When a pair made of a Sc substitutional on Mg and a missing Mg atom in rock salt magnesia (charge +2, spin 3/2, about C2v symmetry, nucleus: Mg with 6 O at 2.01 to 2.24 Å, 2.24 Å from the atom with the most spin, mean of 2 alike) is calculated with HSE06 (remark: the isotropic part lacks core polarization), the ²⁵Mg HFC principal component Aii (smallest in magnitude) is 1.35 MHz, the magnesium-25 hyperfine interaction along the principal axis of second-strongest coupling is 2.16 MHz and the largest-magnitude ²⁵Mg A-tensor eigenvalue is 2.17 MHz.